crystal  space group  case  functional  remark  result
vapor-phase elimination of atomic H from BH₂(SiH₃) to give BH(SiH₃)  -  -  r2SCAN-D4//ωB97X-D3(BJ)  not checked against measurements  bond dissociation energy at 0 K 4.11 eV
gas-phase reaction Ir(allyl)(CO)2 + H2 → IrH(CO)2 + propene  -  -  ωB97M(2)//PBE0-D3(BJ)  not checked against measurements  reaction enthalpy at 298 K 143.5 kJ/mol
clean copper (111) surface  -  ordered monolayer of the thiol C12H23F3S (R-SH → RS* + ½ H2, R = 12,12,12-trifluorododecyl), Γ = 3.64 molecules nm⁻², 1/cell  optB88-vdW on rev-vdW-DF2 geometries  not checked against measurements; without the metal adatoms that real thiolates bind  reaction energy per molecule (from the uncoated surface and the gas, negative if favourable) -2.51 eV
dissociative electron attachment to gas-phase SO₂H₂ yielding HSO₂⁻ + H  -  -  ωB97M-V//ωB97X-D3(BJ)  not checked against measurements  thermochemical threshold energy at 0 K 0.36 eV
gallium monoarsenide  F4̄3m  uniaxial tension along [100] superimposed on a constant hydrostatic tensile stress of 2 GPa, other stress components relaxed, stress and strain relative to the hydrostatic state  DFT (r2SCAN)  on a k-mesh that may miss the band edges  calculated band gap (at 12.5% tensile strain) 0.00 eV; calculated band gap (at 15% tensile strain) 0.00 eV; calculated band gap (at 17.5% tensile strain) 0.00 eV; calculated band gap (at 20% tensile strain) 0.00 eV; calculated band gap (at 22.5% tensile strain) 0.00 eV; calculated band gap (at 25% tensile strain) 0.00 eV
180° domain wall on the (112̄0) plane in wurtzite Zn₀.₈₃₃Ca₀.₁₆₇O  -  armchair inversion domain boundary, single random configuration of 240 sites  r2SCAN on r2SCAN+rVV10 geometries  not checked against measurements  wall energy 163 mJ/m²; mean barrier for the wall to move one step, held flat 110 mJ/m²
the gas-phase dissociative ionization e⁻ + AlOF2 → AlOF + F⁺ + 2 e⁻  -  -  r2SCAN-D4//ωB97X-D3(BJ)  not checked against measurements  thermochemical threshold energy at 0 K 22.54 eV
AgO  P42/mmc  r2SCAN structure  HSE06 + Boltzmann transport with a constant mean free path  the same calculation in r2SCAN missed its lab check  apparent carrier density from the size of the mean Hall coefficient at 295 K 3.81 ×10²² cm⁻³; Hall mobility at 295 K per nm of mean free path 0.830 cm²/(V s)